According to AMSET without the carriers' screening of phonons (r²SCAN's bands fitted to HSE06's, with spin-orbit coupling), MgSb2I2 (space group P-3m1, trigonal) (temperature: 600, bands: hse06, carriers: holes, doping: 19) has an AMSET thermopower at 600 K for 10¹⁹ cm⁻³ hole doping of 378 uV/K, an AMSET-calculated p-type power factor maximized over carrier concentration at 600 K of 7.0 μW/(cm K²), a peak thermoelectric power factor (PF) for holes along the most favorable axis calculated with AMSET at 600 K of 9.2 μW/(cm K²), a p-type power factor anisotropy at 600 K (AMSET, best-axis peak over worst-axis value at the same doping) of 3.0 and a figure of merit zT at 600 K and optimal hole doping, using an assumed value of κ_l of 0.35.
At the AMSET without the carriers' screening of phonons (r²SCAN's bands fitted to HSE06's, with spin-orbit coupling) level, GeWO4 (space group P213, cubic) (temperature: 600, bands: hse06, carriers: holes, doping: 19) shows an AMSET thermopower at 600 K for 10¹⁹ cm⁻³ hole doping of 578 uV/K, an AMSET-calculated p-type power factor maximized over carrier concentration at 600 K of 1.3 μW/(cm K²), a peak thermoelectric power factor (PF) for holes along the most favorable axis calculated with AMSET at 600 K of 1.3 μW/(cm K²), a p-type power factor anisotropy at 600 K (AMSET, best-axis peak over worst-axis value at the same doping) of 1.0 and a figure of merit zT at 600 K and optimal hole doping, using an assumed value of κ_l of 0.07.
At the AMSET without the carriers' screening of phonons (r²SCAN's bands fitted to HSE06's, with spin-orbit coupling) level, BiKTe2 (space group R-3m, rhombohedral) (temperature: 600, bands: hse06, carriers: holes, doping: 19) shows an AMSET thermopower at 600 K for 10¹⁹ cm⁻³ hole doping of 535 uV/K, an AMSET-calculated p-type power factor maximized over carrier concentration at 600 K of 7.1 μW/(cm K²), a peak thermoelectric power factor (PF) for holes along the most favorable axis calculated with AMSET at 600 K of 10.1 μW/(cm K²), a p-type power factor anisotropy at 600 K (AMSET, best-axis peak over worst-axis value at the same doping) of 8.5 and a figure of merit zT at 600 K and optimal hole doping, using an assumed value of κ_l of 0.37.
At the AMSET without the carriers' screening of phonons (r²SCAN's bands fitted to HSE06's, with spin-orbit coupling) level, ScBiTe3 (space group C2/c, monoclinic) (temperature: 600, bands: hse06, carriers: holes, doping: 19) shows an AMSET thermopower at 600 K for 10¹⁹ cm⁻³ hole doping of 430 uV/K, an AMSET-calculated p-type power factor maximized over carrier concentration at 600 K of 8.1 μW/(cm K²), a peak thermoelectric power factor (PF) for holes along the most favorable axis calculated with AMSET at 600 K of 9.6 μW/(cm K²), a p-type power factor anisotropy at 600 K (AMSET, best-axis peak over worst-axis value at the same doping) of 1.5 and a figure of merit zT at 600 K and optimal hole doping, using an assumed value of κ_l of 0.36.
At the AMSET without the carriers' screening of phonons (r²SCAN's bands fitted to HSE06's, with spin-orbit coupling) level, stannite ZnCu2SiTe4 (space group I-42m, tetragonal) (temperature: 600, bands: hse06, carriers: holes, doping: 19) shows an AMSET thermopower at 600 K for 10¹⁹ cm⁻³ hole doping of 346 uV/K, an AMSET-calculated p-type power factor maximized over carrier concentration at 600 K of 29.8 μW/(cm K²), a peak thermoelectric power factor (PF) for holes along the most favorable axis calculated with AMSET at 600 K of 30.4 μW/(cm K²), a p-type power factor anisotropy at 600 K (AMSET, best-axis peak over worst-axis value at the same doping) of 1.1 and a figure of merit zT at 600 K and optimal hole doping, using an assumed value of κ_l of 1.02.
At the AMSET without the carriers' screening of phonons (r²SCAN's bands fitted to HSE06's, with spin-orbit coupling) level, AgCu2PSe4 (space group Pmn21) (temperature: 600, bands: hse06, carriers: holes, doping: 19) shows an AMSET thermopower at 600 K for 10¹⁹ cm⁻³ hole doping of 415 uV/K, an AMSET-calculated p-type power factor maximized over carrier concentration at 600 K of 16.7 μW/(cm K²), a peak thermoelectric power factor (PF) for holes along the most favorable axis calculated with AMSET at 600 K of 21.4 μW/(cm K²), a p-type power factor anisotropy at 600 K (AMSET, best-axis peak over worst-axis value at the same doping) of 1.7 and a figure of merit zT at 600 K and optimal hole doping, using an assumed value of κ_l of 0.73.
According to AMSET without the carriers' screening of phonons (r²SCAN's bands fitted to HSE06's, with spin-orbit coupling), ThCeBa2As4 (space group Imma, orthorhombic) (temperature: 600, bands: hse06, carriers: holes, doping: 19) has an AMSET thermopower at 600 K for 10¹⁹ cm⁻³ hole doping of 410 uV/K, an AMSET-calculated p-type power factor maximized over carrier concentration at 600 K of 19.4 μW/(cm K²), a peak thermoelectric power factor (PF) for holes along the most favorable axis calculated with AMSET at 600 K of 24.7 μW/(cm K²), a p-type power factor anisotropy at 600 K (AMSET, best-axis peak over worst-axis value at the same doping) of 1.6 and a figure of merit zT at 600 K and optimal hole doping, using an assumed value of κ_l of 0.63.
According to AMSET without the carriers' screening of phonons (r²SCAN's bands fitted to HSE06's, with spin-orbit coupling), Ge4Se3S (space group R3m, rhombohedral) (temperature: 600, bands: hse06, carriers: holes, doping: 19) has an AMSET thermopower at 600 K for 10¹⁹ cm⁻³ hole doping of 55 uV/K, an AMSET-calculated p-type power factor maximized over carrier concentration at 600 K of 25.0 μW/(cm K²), a peak thermoelectric power factor (PF) for holes along the most favorable axis calculated with AMSET at 600 K of 38.2 μW/(cm K²), a p-type power factor anisotropy at 600 K (AMSET, best-axis peak over worst-axis value at the same doping) of 158.2 and a figure of merit zT at 600 K and optimal hole doping, using an assumed value of κ_l of 0.82.
According to AMSET without the carriers' screening of phonons (r²SCAN's bands fitted to HSE06's, with spin-orbit coupling), silver indium disulfide (space group P-4m2, tetragonal) (temperature: 600, bands: hse06, carriers: holes, doping: 19) has an AMSET thermopower at 600 K for 10¹⁹ cm⁻³ hole doping of 456 uV/K, an AMSET-calculated p-type power factor maximized over carrier concentration at 600 K of 10.7 μW/(cm K²), a peak thermoelectric power factor (PF) for holes along the most favorable axis calculated with AMSET at 600 K of 12.6 μW/(cm K²), a p-type power factor anisotropy at 600 K (AMSET, best-axis peak over worst-axis value at the same doping) of 1.9 and a figure of merit zT at 600 K and optimal hole doping, using an assumed value of κ_l of 0.45.
At the AMSET without the carriers' screening of phonons (r²SCAN's bands fitted to HSE06's, with spin-orbit coupling) level, Rh5RbS8 (space group C2/m, monoclinic) (temperature: 600, bands: hse06, carriers: holes, doping: 19) shows an AMSET thermopower at 600 K for 10¹⁹ cm⁻³ hole doping of 490 uV/K, an AMSET-calculated p-type power factor maximized over carrier concentration at 600 K of 13.3 μW/(cm K²), a peak thermoelectric power factor (PF) for holes along the most favorable axis calculated with AMSET at 600 K of 24.2 μW/(cm K²), a p-type power factor anisotropy at 600 K (AMSET, best-axis peak over worst-axis value at the same doping) of 6.7 and a figure of merit zT at 600 K and optimal hole doping, using an assumed value of κ_l of 0.61.
According to AMSET without the carriers' screening of phonons (r²SCAN's bands fitted to HSE06's, with spin-orbit coupling), AlGaAuAgTe4 (space group I-4, tetragonal) (temperature: 600, bands: hse06, carriers: holes, doping: 19) has an AMSET thermopower at 600 K for 10¹⁹ cm⁻³ hole doping of 347 uV/K, an AMSET-calculated p-type power factor maximized over carrier concentration at 600 K of 16.2 μW/(cm K²), a peak thermoelectric power factor (PF) for holes along the most favorable axis calculated with AMSET at 600 K of 16.4 μW/(cm K²), a p-type power factor anisotropy at 600 K (AMSET, best-axis peak over worst-axis value at the same doping) of 1.1 and a figure of merit zT at 600 K and optimal hole doping, using an assumed value of κ_l of 0.57.
According to AMSET without the carriers' screening of phonons (r²SCAN's bands fitted to HSE06's, with spin-orbit coupling), In2CuNaTe4 (space group I-4, tetragonal) (temperature: 600, bands: hse06, carriers: holes, doping: 19) has an AMSET thermopower at 600 K for 10¹⁹ cm⁻³ hole doping of 398 uV/K, an AMSET-calculated p-type power factor maximized over carrier concentration at 600 K of 13.7 μW/(cm K²), a peak thermoelectric power factor (PF) for holes along the most favorable axis calculated with AMSET at 600 K of 13.9 μW/(cm K²), a p-type power factor anisotropy at 600 K (AMSET, best-axis peak over worst-axis value at the same doping) of 1.0 and a figure of merit zT at 600 K and optimal hole doping, using an assumed value of κ_l of 0.57.
According to AMSET without the carriers' screening of phonons (r²SCAN's bands fitted to HSE06's, with spin-orbit coupling), Sn5TeS4 (space group Cmc21) (temperature: 600, bands: hse06, carriers: holes, doping: 19) has an AMSET thermopower at 600 K for 10¹⁹ cm⁻³ hole doping of 316 uV/K, an AMSET-calculated p-type power factor maximized over carrier concentration at 600 K of 4.8 μW/(cm K²), a peak thermoelectric power factor (PF) for holes along the most favorable axis calculated with AMSET at 600 K of 8.5 μW/(cm K²), a p-type power factor anisotropy at 600 K (AMSET, best-axis peak over worst-axis value at the same doping) of 4.1 and a figure of merit zT at 600 K and optimal hole doping, using an assumed value of κ_l of 0.24.
At the AMSET without the carriers' screening of phonons (r²SCAN's bands fitted to HSE06's, with spin-orbit coupling) level, Cu3TaTe4 (space group P-43m) (temperature: 600, bands: hse06, carriers: holes, doping: 19) shows an AMSET thermopower at 600 K for 10¹⁹ cm⁻³ hole doping of 366 uV/K.
According to AMSET without the carriers' screening of phonons (r²SCAN's bands fitted to HSE06's, with spin-orbit coupling), HgMgBaSb2 (space group Pnma, orthorhombic) (temperature: 600, bands: hse06, carriers: holes, doping: 19) has an AMSET thermopower at 600 K for 10¹⁹ cm⁻³ hole doping of 328 uV/K, an AMSET-calculated p-type power factor maximized over carrier concentration at 600 K of 7.0 μW/(cm K²), a peak thermoelectric power factor (PF) for holes along the most favorable axis calculated with AMSET at 600 K of 12.4 μW/(cm K²), a p-type power factor anisotropy at 600 K (AMSET, best-axis peak over worst-axis value at the same doping) of 6.9 and a figure of merit zT at 600 K and optimal hole doping, using an assumed value of κ_l of 0.28.
At the AMSET without the carriers' screening of phonons (r²SCAN's bands fitted to HSE06's, with spin-orbit coupling) level, Tl2CuCdScTe4 (space group P3m1) (temperature: 600, bands: hse06, carriers: holes, doping: 19) shows an AMSET thermopower at 600 K for 10¹⁹ cm⁻³ hole doping of 336 uV/K, an AMSET-calculated p-type power factor maximized over carrier concentration at 600 K of 5.9 μW/(cm K²), a peak thermoelectric power factor (PF) for holes along the most favorable axis calculated with AMSET at 600 K of 7.8 μW/(cm K²), a p-type power factor anisotropy at 600 K (AMSET, best-axis peak over worst-axis value at the same doping) of 4.1 and a figure of merit zT at 600 K and optimal hole doping, using an assumed value of κ_l of 0.29.